We ran DFT-r2SCAN on ordered Sn0.6Ge0.2Si0.2 in Cm and found that its unit-cell parameter a is 7.557 angstrom, its lattice constant b is 4.363 angstrom and its unit-cell edge length c is 18.00 angstrom.
We ran DFT-r2SCAN on Pb_Rh in Cr3Si-type Nb3Rh (on 1 of 8 sublattice sites) and found that its unit-cell parameter a is 5.173 angstrom, its doped-site bond distance d_avg, averaged over the 12 nearest neighbours is 2.952 angstrom and its relative variation of the volume per atom is 1.434 %.
When Br substituting for Cl in AmOCl in P4/nmm (1 in 8) is calculated with DFT-PBEsol, the unit-cell parameter a is 3.951 angstrom, the unit-cell edge length c is 6.747 angstrom, the doped-site bond distance d_avg, averaged over the 13 nearest neighbours is 3.206 angstrom and the relative variation of the volume per atom is 1.225 %.
We ran DFT-r2SCAN on Cl_Te (3-fold site) in AsTe2 in C2/m (on 1 of 24 sublattice sites) (remark: doubtful: the cell's symmetry or starting geometry may have kept it from a lower structure) and found that its unit-cell parameter a is 15.21 angstrom, its lattice constant b is 4.077 angstrom and its unit-cell edge length c is 6.200 angstrom.